Calculated properties

SevenNet-0+D3(BJ) (machine-learned potential) gives ILaN2Sn (space group P21/m, No. 11) (under an applied pressure of 2 GPa) (remark: doubtful: it relaxed to a cell whose proportions differ from the given one's by over 8%) a cell volume per atom of 22.3 A^3/atom.

DFT-PBEsol predicts that NTi3 (space group P6322, No. 182) has a cell volume per atom of 13.5 A^3/atom.